Calculated properties

Q: What does PBEsol give for YRhAl$_{4}$Ge$_{2}$ (R$\bar{3}$m)?
A: The elastic constant C33 is 162.2 GPa, the elastic constant C44 is 59.08 GPa, the Poisson's ratio (Hill average) is 0.272, the longitudinal speed of sound in a polycrystal is 5.752 km/s, the transverse speed of sound in a polycrystal is 3.221 km/s and the elastic Debye temperature is 401.0 K.

Q: What does PBEsol give for BaMoSbO$_{6}$ (P312)?
A: The elastic constant C33 is 84.51 GPa, the elastic constant C44 is 27.14 GPa, the Poisson's ratio (Hill average) is 0.327, the longitudinal speed of sound in a polycrystal is 4.896 km/s, the transverse speed of sound in a polycrystal is 2.483 km/s and the elastic Debye temperature is 332.4 K.

Task: estimate the PBEsol result for BaSc$_{2}$As$_{2}$ (I4/mmm).
Answer: elastic constant C33 63.92 GPa, elastic constant C44 23.63 GPa, Poisson's ratio (Hill average) 0.267, longitudinal speed of sound in a polycrystal 4.008 km/s, transverse speed of sound in a polycrystal 2.258 km/s and elastic Debye temperature 253.3 K

Q: What does PBEsol give for HfAsP (P4/nmm)?
A: The elastic constant C33 is 274.7 GPa, the elastic constant C44 is 37.06 GPa, the Poisson's ratio (Hill average) is 0.303, the longitudinal speed of sound in a polycrystal is 4.785 km/s, the transverse speed of sound in a polycrystal is 2.543 km/s and the elastic Debye temperature is 329.3 K.